First-principles data

Within transition-state theory on r2SCAN+rVV10, the reaction MoOF4 → MoOF3* + F* (opening one of the surface's Si-Si bonds) on Si(100)-(2×1) with H-Si-Si-H surface dimers (one H per dimer atom) (lateral cell area 1.18 nm², under 10 Pa of gas) (remark: this method missed its lab check on sticking probabilities; a lower path may exist; a spin crossing wasn't calculated; a structure isn't fully relaxed; an electron probably moves on adsorption; with estimated vibrations) is found to have a log10 of the pre-exponential factor for the reaction from the adsorbed state in s⁻¹ at 250 °C of 12.6 and a lg(k/s⁻¹) for the reaction starting from the adsorbed state, 250 °C of 1.5.